Calculated properties

formula & space group & theory & result \\
\hline
Au$_{2}$CuMn & Fm-3m & DFT-r2SCAN & absolute value of the spin moment μ$_{S}$ at the Mn site (SOC included) 4.17 Bohr magnetons \\
AuCo$_{2}$Zr$_{5}$ & I4/mcm & DFT-r2SCAN & absolute value of the spin moment μ$_{S}$ at the Co site (SOC included) 0.61 Bohr magnetons \\
Sn$_{3}$Ir$_{2}$Ti$_{3}$ & P-62m & DFT-r2SCAN & absolute value of the spin moment μ$_{S}$ at the Ti site (SOC included) 0.29 Bohr magnetons; total spin moment M$_{spin}$ with spin–orbit coupling (SOC) 0.34 μB per formula unit \\
Cs2BiCu3F12 & R-3m & DFT-r2SCAN & absolute value of the spin moment μ$_{S}$ at the Cu site (SOC included) 0.96 Bohr magnetons; total spin moment M$_{spin}$ with spin–orbit coupling (SOC) 3.99 μB per formula unit \\
Ti2IrAu & P4/mmm & DFT-r2SCAN & absolute value of the spin moment μ$_{S}$ at the Ti site (SOC included) 0.53 Bohr magnetons \\
Cu$_{2}$PbTlF$_{8}$ & I-4 & DFT-r2SCAN & absolute value of the spin moment μ$_{S}$ at the Cu site (SOC included) 0.50 Bohr magnetons; total spin moment M$_{spin}$ with spin–orbit coupling (SOC) 1.00 μB per formula unit \\
Rb3Tl3MnCl8 & R-3m & r²SCAN+U+rVV10 & absolute value of the spin moment μ$_{S}$ at the Mn site (SOC included) 4.54 Bohr magnetons; total spin moment M$_{spin}$ with spin–orbit coupling (SOC) 5.00 μB per formula unit \\
Au$_{3}$Pd$_{2}$Np & Imm2 & DFT-r2SCAN & absolute value of the spin moment μ$_{S}$ at the Np site (SOC included) 3.61 Bohr magnetons \\
BiCoRhO6 & P312 & r²SCAN+U & absolute value of the spin moment μ$_{S}$ at the Rh site (SOC included) 0.54 Bohr magnetons; total spin moment M$_{spin}$ with spin–orbit coupling (SOC) 1.30 μB per formula unit \\
NpAc$_{2}$LiS$_{6}$ & P2$_{1}$/c & DFT-r2SCAN & absolute value of the spin moment μ$_{S}$ at the Np site (SOC included) 2.13 Bohr magnetons \\
Sn$_{6}$Fe$_{4}$La & I-42m & DFT-r2SCAN & absolute value of the spin moment μ$_{S}$ at the Fe site (SOC included) 2.62 Bohr magnetons; total spin moment M$_{spin}$ with spin–orbit coupling (SOC) 9.74 μB per formula unit \\
IrRh$_{4}$Fe$_{5}$ & P4/mmm & DFT-r2SCAN & absolute value of the spin moment μ$_{S}$ at the Fe site (SOC included) 3.42 Bohr magnetons; absolute value of the spin moment μ$_{S}$ at the Rh site (SOC included) 1.11 Bohr magnetons; absolute value of the spin moment μ$_{S}$ at the Ir site (SOC included) 0.98 Bohr magnetons; total spin moment M$_{spin}$ with spin–orbit coupling (SOC) 21.94 μB per formula unit \\
PbCo2F8 & I-42m & r²SCAN+U & absolute value of the spin moment μ$_{S}$ at the Co site (SOC included) 3.09 Bohr magnetons \\
CmWN3 & Ama2 & DFT-r2SCAN & Cm spin moment magnitude (with SOC) 6.16 Bohr magnetons \\
Nb$_{2}$HfSe$_{6}$ & C2/m & r²SCAN+rVV10 & absolute value of the spin moment μ$_{S}$ at the Nb site (SOC included) 0.25 Bohr magnetons \\
FePbP$_{2}$O$_{7}$ & P2$_{1}$/c & r²SCAN+U & absolute value of the spin moment μ$_{S}$ at the Fe site (SOC included) 3.42 Bohr magnetons \\